Q: What does PET-OMAD-S (machine-learned potential) give for Ga7As6Sb (R3m)?
A: The formation energy is -0.27 eV/atom.

Task: estimate the PBE result for Cu2CoAl (P-3m1) (-0.75% uniaxial strain along [0001]).
Answer: lattice constant a 2.635 Å, lattice constant c 8.309 Å, density 7.081 g/cm³, mean distance to the nearest neighbour 2.565 Å, shortest distance from Co to its first shell of neighbours 2.555 Å and longest distance from Co to its first shell of neighbours 2.635 Å

Q: What does r²SCAN+rVV10 give for Sc4InBN6 (P3m1)?
A: The computed band gap is 1.12 eV.

Task: estimate the PBE+U result for K2MnSe2O7 (P-421m).
Answer: volume 18.8 Å³/atom

Q: What does PBEsol give for ordered PtGe0.5Si0.5 (P4mm)?
A: The volume is 15.0 Å³/atom.

Q: What does PBEsol give for Be2ZnCd3Te6 (P1)?
A: The formation energy is -0.35 eV/atom.

Q: What does PBEsol give for Nb2O2F3 (C2/c) (+3% biaxial strain in the (001) plane, other dimensions held) (remark: doubtful)?
A: The density of states within about 0.4 eV of the Fermi level is 0.404 states/eV per atom.

Q: What does PBE give for Cu2AlGaS4 (I-4) (-1% biaxial strain in the (001) plane)?
A: The lowest optical phonon at the zone centre (negative if imaginary) is 80.09 cm⁻¹.

Q: What does Stillinger-Weber (force field) give for hexagonal gallium mononitride (+1% biaxial strain in the (0001) plane)?
A: The lowest optical phonon at the zone centre (negative if imaginary) is 171.4 cm⁻¹.

Task: estimate the MACE-MPA-0 (machine-learned potential) result for PbZnSeTe (R3m).
Answer: elastic constant C11 45.12 GPa, elastic constant C12 24.05 GPa, elastic constant C13 22.86 GPa, elastic constant C33 65.04 GPa and elastic constant C44 -5.42 GPa

Task: estimate the PBEsol result for orthorhombic zinc germanium dinitride (Pna21).
Answer: longest distance from Ge to its first shell of neighbours 1.879 Å

Q: What does PBE+D3(BJ) give for WSeTe (P-3m1)?
A: The volume is 22.0 Å³/atom.